a free-standing (110) film of 6 cation layers cut from tetragonal (P42/nmc) Hf0.5Zr0.5O2, indexed on a 3.6 × 3.6 × 5.2 Å cell, Hf and Zr in alternate planes, at -3% biaxial strain, bare; HSE06 on r2SCAN+rVV10 geometries (remark: not checked against measurements); relative energy of the identically strained bulk counterpart (unstrained monoclinic P21/c bulk taken as zero): 214.3 meV per cation
a free-standing (011) film of 8 cation layers cut from polar orthorhombic (Pca21) HfO2, polar axis c, at -1.5% biaxial strain, bare, faces named by its polarization as cut; PBEsol on r2SCAN+rVV10 geometries (remark: not checked against measurements); relative energy of the identically strained bulk counterpart (unstrained monoclinic P21/c bulk taken as zero): 78.7 meV per cation
a free-standing (100) film of 8 cation layers cut from tetragonal (P42/nmc) ZrO2, indexed on a 3.6 × 3.6 × 5.2 Å cell, at +1.5% biaxial strain, bare; one-shot HSE06 on r2SCAN+rVV10 orbitals and geometries (remark: not checked against measurements); relative energy of the identically strained bulk counterpart (unstrained monoclinic P21/c bulk taken as zero): 111.6 meV per cation